With GGA-PBEsol, we obtain for AlBi2Se4 (Pbam) a mass density of 7.176 g/cm^3, an average nearest-neighbor distance of 2.648 angstrom, an a-axis lattice constant of 7.417 angstrom, a lattice parameter b of 12.60 angstrom, a lattice constant c of 3.769 angstrom and a mean Al–neighbor distance (6 nearest neighbors) of 2.577 angstrom. With PBEsol+DMFT, we obtain for the (100) surface of Fe8Pt (I4/mmm) (4.3 Å film) a largest long-lived d-shell local moment in the paramagnetic state of 2.724 μB and a maximum instantaneous local moment of a d shell of 2.878 μB. With HSE, we obtain for Cd substituting for Zn (next to 2 Ge and 1 Zn) in La2Zn3Ge (Pmm2) (1 in 12) an average DOS within approximately ±0.4 eV of the Fermi level of 0.629 states/eV per atom. With rigid-ion Morse (force field), we obtain for Zr2TiSnO8 (C222) a Voigt–Reuss–Hill shear modulus of 72.01 GPa, an E_VRH of 191.6 GPa, a highest Γ-point phonon frequency of the simulation cell of 973.6 cm^-1, an excess enthalpy over a mechanical mixture of I-4m2 ZrTiO4 and I-4m2 ZrSnO4 of 2.233 meV per atom, a VRH Poisson's ratio of 0.331 and a polycrystalline longitudinal sound velocity of 7.579 km/s. Calculations on SrRuAlO6(11-20) surface (P312) (5.0-Å-thick slab) with HSE yield a largest local spin magnetic moment μ_spin of 0.430 μB. Calculations on neutral tungsten on the tellurium site in WMo2S5Te (P3m1) (periodic cell with 36 atoms) with PBEsol+SOC yield a cell spin magnetic moment of 1.912 μB, a largest local spin magnetic moment μ_spin of 0.903 μB and a maximum absolute m_orb over all atomic sites of 0.253 μB. Calculations on antimony on the niobium site (next to 2 C and 4 N) in TiNb3C2N2 (I4/mmm) (1 in every 12 substituted) with r2SCAN+SOC (remark: doubtful: it includes the strain energy of another functional's geometry) yield a ΔE_sub of 6.00 eV. Calculations on a nanosheet of BSe (R3m) (thickness 1 layer) with r²SCAN (remark: doubtful: it includes the strain energy of another functional's geometry) yield an enthalpy of formation of -0.20 eV per atom. With N12, we obtain for a neutral He interstitial in Pd9CuBi2 (P4/mmm) (24-atom cell, from the pure elements) (remark: doubtful: it includes the strain energy of another functional's geometry) a ΔE_f of 3.08 eV. Calculations on Cr3Rh5 (Amm2) with r²SCAN (remark: doubtful) yield a polycrystalline longitudinal sound velocity of 5.394 km/s, a transverse acoustic velocity v_T in polycrystalline form of 2.877 km/s and a θ_D from elastic constants of 399.9 K. With r²SCAN, we obtain for sulfur on the antimony site in SrMn2Sb2 (P-3m1) (1 in every 12 substituted) a ΔE_sub of -0.61 eV. Calculations on Ta2NbAl2(101) surface (P4/mbm) (12.4-Å-thick slab) with HSE yield a calculated VBM–CBM gap of 0.00 eV. Calculations on ScAuAgGa (F-43m) with r2SCAN+SOC yield an average DOS within approximately ±0.2 eV of the Fermi level of 0.352 states/eV per atom and an avg. Fermi velocity v_F of 6.459 10⁵ m/s. Calculations on mercury on the indium site in MgIn2Ga2 (P4/mbm) (1 in every 12 substituted) with AM05 (remark: doubtful: it includes the strain energy of another functional's geometry) yield a ΔE_sub of -0.28 eV. Calculations on yttrium on the scandium site (site 1 of 4) in Sc9ZrIn2 (P4/mmm) (1 in every 18 substituted) with WC yield an average DOS within approximately ±0.4 eV of the Fermi level of 1.406 states/eV per atom. With WC, we obtain for the (10-10) surface of Ru4Rh (P-3m1) (9.3 Å film) an average DOS within approximately ±0.2 eV of the Fermi level of 1.320 states/eV per atom. Calculations on a sheet of TlCuS (P4/nmm) (1 layer) with r2SCAN+rVV10 yield an average nearest-neighbor distance of 2.610 angstrom, a thickness between the outermost atoms of 5.765 angstrom and an a-axis lattice constant of 3.810 angstrom. With r²SCAN, we obtain for hafnium on the titanium site in ilmenite-type NiTiO3 (1 in every 8 substituted) (remark: not the ground state) an a-axis lattice constant of 5.059 angstrom, a lattice constant c of 13.75 angstrom, an average distance from the dopant site to its 6 nearest neighbors of 2.078 angstrom and a relative change in volume per atom of 1.554 %. With r²SCAN, we obtain for a neutral missing bismuth atom in Mg2BiO4 (I41/amd) (periodic cell with 28 atoms) an average DOS within approximately ±0.4 eV of the Fermi level of 0.308 states/eV per atom. With BLYP, we obtain for the (001) surface of Ti3Rh2Pt2 (C2/m) (6.3 Å film) (remark: doubtful: it includes the strain energy of another functional's geometry) a surface energy of 1.17 J m⁻². Calculations on neutral gallium on the magnesium site (next to 4 Ga and 8 Mg) in Mg6GaSn (P4/mmm) (32-atom cell, μ_i = μ_i(pure element)) with HSE (remark: doubtful: it includes the strain energy of another functional's geometry) yield a ΔE_f of -0.12 eV. With AM05, we obtain for neutral rhodium on the lanthanum site in MgLaRh4 (F-43m) (24-atom cell, μ_i = μ_i(pure element)) a ΔE_f of 2.84 eV. Calculations on Zr2PtNi3Si4 (P-4m2) with r²SCAN yield an average DOS within approximately ±0.4 eV of the Fermi level of 0.434 states/eV per atom. With GGA-PBEsol, we obtain for MgSn2(001) surface (C2/m) (8.6-Å-thick slab) an average DOS within approximately ±0.2 eV of the Fermi level of 0.277 states/eV per atom.